{"formula": "diffusion of the interstitial N along the coincidence interface of RuAl(110) with Si-terminated 3C-SiC(111)", "case": "matched at 13:20 surface cells, rotated by 16.1°, SiC strained by 0.8% and -1.3%", "xc": "RPBE", "remark": "the same calculation in r2SCAN missed its lab check; an idealized interface", "point-defect segregation energy from bulk RuAl (negative if exothermic) [eV]": -1.28}
{"formula": "intergranular diffusion of Ru_i along the (112)[11̄0] symmetric tilt CSL boundary (Σ = 3) in the CsCl-type phase of RuAl", "xc": "PBEsol", "remark": "not checked against measurements; the defect's lowest form includes an antisite, and might come apart", "point-defect segregation energy from bulk RuAl (negative if exothermic) [eV]": -1.26}
{"formula": "diffusion of the interstitial C along the coincidence interface of RuAl(110) with N-terminated TiN(111)", "case": "matched at 13:21 surface cells, rotated by 11.3°, TiN strained by 1.7% and -1.2%", "xc": "PBEsol", "remark": "the same calculation in r2SCAN missed its lab check; an idealized interface", "point-defect segregation energy from bulk RuAl (negative if exothermic) [eV]": -0.33}